compound  symmetry  system  functional  remark  result  measured
IrCo4Al5  P4/mmm  (110) surface, 8.1 Å film  BEEF-vdW  doubtful: it includes the strain energy of another functional's geometry  E_surf 2.22 J/m^2  -
Sc₂RuSn  P4/mmm, No. 123  -  PBEsol  -  V/N 19.0 Å3/atom  -
(100)-oriented ordered Sn₀.₅Ge₀.₅O₂ surface  Pmmm, No. 47  7.6 Å thick film  PBEsol+D3(BJ)  -  electron affinity 6.04 eV  -
Ti4SnPN2  P-6m2  Zr substituting for Ti (site 2 of 2), 1 in 16  r2SCAN+rVV10  -  D(E) averaged from about 0.4 eV below to about 0.4 eV above EF 0.500 states/eV per atom  -
Pt₂PdAl  Fmmm, No. 69  neutral Al-on-Pt antisite (12-fold site), 32-atom simulation cell, with respect to the elemental phases  PBEsol  -  E_form -1.21 eV  -
Y₇RuI₁₂  R3̄, No. 148  Zr at the Y position (6-fold site), 1 of 14 replaced  PBEsol  -  D(E) averaged from about 0.4 eV below to about 0.4 eV above EF 0.522 states/eV per atom; spin polarization around the Fermi energy -18.60 %; net μ_spin per cell 0.953 μB; max. atomic spin moment ms 1.162 μB  -
MgCrFe₂B₄  Pmmm, No. 47  -  r2SCAN  -  a 2.895 Å; b-axis length 2.931 Å; lattice parameter c 8.509 Å  -
(010)-oriented InGaPAs surface  Pmm2, No. 25  10.2 Å thick film  HISS  -  VBM depth below vacuum 5.51 eV  -
HfFeCoGa  F4̄3m, No. 216  -  mBEEF  -  D(E) averaged from about 0.4 eV below to about 0.4 eV above EF 0.205 states/eV per atom  -
Ta₂CrC₃  P3̄m1, No. 164  -  r2SCAN+rVV10  -  D(E) averaged from about 0.4 eV below to about 0.4 eV above EF 0.286 states/eV per atom; spin polarization around the Fermi energy 10.89 %; max. atomic spin moment ms 2.317 μB  -
OsSi2  Cmce  -  optB86b-vdW  -  computed Eg 0.73 eV  band gap 1.4 eV (β-FeSi2 type, orthorhombic, 300 K, indirect)
ordered Cd₀.₇₅Hg₀.₂₅Se  Amm2, No. 38  -  HSE12  -  electron effective mass 0.09 m0  -
CaLaPd₅P₂  P4/mmm, No. 123  Y at the La position, 1 of 4 replaced  HSE06  -  ΔE_sub 0.10 eV  -
In3Bi3Se8  R-3m  Te substituting for Bi, 1 in 6  BEEF-vdW  doubtful: it includes the strain energy of another functional's geometry  ΔE_sub 1.50 eV  -
CsAcTe₂  R3̄m, No. 166  -  HSE06  -  a 4.898 Å; lattice parameter c 26.82 Å; volumetric mass density 5.500 g cm⁻³; mean distance to the closest neighbouring atom 3.487 Å; minimum atomic pair distance r_min 3.355 Å  -
barium manganese fluoride (BaMnF₄)  Cmc2₁, No. 36  (010) slab, 15.1 Å thick film  LDA+U  not the ground state  VBM depth below vacuum 5.04 eV  -
V3Au2  I4/mmm  -  r2SCAN  -  D(E) averaged from about 0.4 eV below to about 0.4 eV above EF 0.752 states/eV per atom  -
lead(II) sulfide (PbS)  P6₃/mmc, No. 194  (112̄0) slab, 12.2 Å thick film  HSE06  -  VBM depth below vacuum 4.64 eV  PbS (Fm-3m): ionisation energy 5 eV (photoemission threshold)
geikielite (MgTiO3)  R-3  Zn substituting for Ti, 1 in 8  r2SCAN  -  net μ_spin per cell 1.999 μB; max. atomic spin moment ms 0.320 μB  -
(112̄0)-oriented GdAl₂Si₂ surface  P3̄m1, No. 164  8.3 Å thick film  r2SCAN+SOC  -  computed Eg 0.00 eV  -
Fe₄CoPt₃  I4/mmm, No. 139  -  r2SCAN  -  V/N 13.4 Å3/atom  -
silver antimony sulfide (AgSbS₂)  P4mm, No. 99  (100) slab, 11.0 Å thick film  HSE06  doubtful: it includes the strain energy of another functional's geometry  E_surf 0.00 J/m^2  -
Rb3LuP2O8  P-3m1  neutral Rb vacancy (7-fold site), 42-atom cell, from the pure elements  r2SCAN+D4  -  E_form 4.80 eV  -
Tl2MnSnCl6  R-3  Cr substituting for Mn, 1 in 4  DD-r2SCANH  not the ground state  net μ_spin per cell 19 μB; max. atomic spin moment ms 4.575 μB  -